Q: What does DFT-r2SCAN give for MnLiPo2 (space group No. 58)?
A: The volume per atom is 26.4 Å3/atom.

Task: estimate the r2SCAN+U result for Mo2Fe2O9 (space group No. 36).
Answer: G-modulus 29 GPa and elastic modulus (E) 66 GPa

Task: estimate the DFT-r2SCAN result for Mn2HfMg (space group No. 1).
Answer: heat of formation -0.10 eV per atom

Q: What does DFT-r2SCAN give for the (110) face of TiCo2Si (space group No. 62)?
A: The surface energy σ is 1.94 J/m2.

Task: estimate the r2SCAN+U result for V3LaO6 (space group No. 86).
Answer: volume per atom 11.2 Å3/atom

Q: What does r2SCAN+U+rVV10 give for InVI3 (space group R3c)?
A: The G-modulus is 7 GPa and the elastic modulus (E) is 20 GPa.

Q: What does DFT-HSE06 give for manganous oxide (space group No. 15)?
A: The calculated smallest direct gap is 1.77 eV.

Q: What does DFT-r2SCAN give for PdMn2Cr (space group No. 51)?
A: The maximum magnetic moment on an individual atom is 4.12 μB, the net magnetization is 0.00 T and the magnitude of the spin polarization at the Fermi level is 0.00 %.

Task: estimate the DFT-r2SCAN result for GeRuSiO6 (space group P21).
Answer: crystallographic density Dx 4.98 g/cc, E_compound − E_competing phases 69 meV atom⁻¹ and E_coh 5.49 eV per atom

Task: estimate the DFT-r2SCAN result for the (10-10) surface of Sc2GaVN2 (space group P63/mmc).
Answer: workfunction 3.27 eV

Q: What does DFT-r2SCAN give for Ti2Zn3N4 (space group No. 115)?
A: The crystallographic density Dx is 5.25 g/cc, the E_compound − E_competing phases is 44 meV atom⁻¹, the E_coh is 4.56 eV per atom and the total density of states (TDOS) at EF is 0.04 per eV per atom.

Q: What does DFT-r2SCAN give for Ta2ON2 (space group No. 166)?
A: The crystallographic density Dx is 11.47 g/cc, the E_compound − E_competing phases is 314 meV atom⁻¹, the E_coh is 7.20 eV per atom and the total density of states (TDOS) at EF is 0.36 per eV per atom.